First-principles data

- PbSTe (space group P6$_3$mc, No. 186): r²SCAN+rVV10 (remark: without LO-TO splitting) highest optical phonon frequency at Γ 200 cm-1
- AlPS$_2$TeSe (space group P1, No. 1), 1 + 1 superlattice: mTASK hole effective mass m$_h$* harmonically averaged over directions 0.996 m₀
- NaIrSe2 (space group P-3m1): DFT (LDA) (remark: without LO-TO splitting) highest optical phonon frequency at Γ 231 cm-1
- double perovskite NbLa$_2$LiO$_6$, +1% biaxial strain in the (001) plane, other dimensions held: MACE-MPA-0 (machine-learned potential) total energy per atom referenced to zero strain 1.819 meV/atom, mean in-plane normal stress in the tension-positive convention 2.138 GPa
- YInSc$_2$N$_4$ (space group Cmmm, No. 65): TM ΔE$_f$ -1.38 eV/atom
- WSeTe (space group Pm, No. 6): PET-OMAD-S+D3(BJ) (machine-learned potential) average volume per atom 21.2 Å³ per atom
- Ga$_2$SrP$_2$ (space group P6$_3$/mmc, No. 194): DFT (r2SCAN) (remark: without LO-TO splitting) highest optical phonon frequency at Γ 320 cm-1
- PbIn$_4$Ge$_3$Te$_4$ (space group Cm, No. 8): hybrid DFT (HSE06) (remark: doubtful: it includes the strain energy of another functional's geometry) mixing enthalpy with respect to R-3m InGeTe and R-3m InPbTe -2.668 meV/atom